DFT results

[PBEsol ΔSCF on r2SCAN+rVV10 geometries] a-InGaZnO4 with OH coverage of 6.9 nm⁻², N atom (bonded to 2 C and Si; accepting an H bond from O) of intact adsorbed SiMe2(NMe2)2, surface concentration Γ = 0.86 nm⁻² (remark: its lab check passed, but had no case like this; one small patch, and a learned potential made the glass; the surface is metastable, as it has a lower form; a bond of the surface opens): binding energy E_b of the nitrogen 1s level with respect to the vacuum level of the surface without adsorbates (calibrated to one measured line) = 403.87 eV